r2SCAN+rVV10 gives ordinary Si–O bond in the vicinity of the interface of amorphous HfO₂ on amorphous SiO₂ (1.3 Å into the amorphous SiO2 from interface 1, total charge 0, reaction: Si-O + H2 → Si-H + H-O) (remark: one path at one site in one model; not checked against measurements) a barrier for the forward reaction of 3.93 eV.